Neodymium-site iron in PbFCl-type NdOCl was studied in DD-RSH-CAM (remark: further charges may be stable; 4f levels left out), where its trap level Et − Ev (+/−) equals 2.31 eV and its trap depth Ec − Et (+/−) equals 4.93 eV.

Zinc-site lithium in BaZnPF (P4/nmm) was studied in HSE, where its trap level Et − Ev (0/−) equals 0.05 eV and its trap depth Ec − Et (0/−) equals 1.18 eV.